Calculated properties

Ca2Zn5Si in Amm2, (113) surface by r²SCAN -> surface energy per unit area 0.9 J/m^2